Computed values

According to r²SCAN, static, by perturbation theory, KNbO3 (space group Amm2) has a powder average of the second-order non-linear coefficient d at zero frequency of 14.68 pm/V and a largest static nonlinear optical coefficient d for parallel polarisations of 20.22 pm/V. At the r²SCAN, static, by perturbation theory level, LuHBr2 (space group R3m) shows a powder average of the second-order non-linear coefficient d at zero frequency of 0.31 pm/V and a largest static nonlinear optical coefficient d for parallel polarisations of 0.41 pm/V.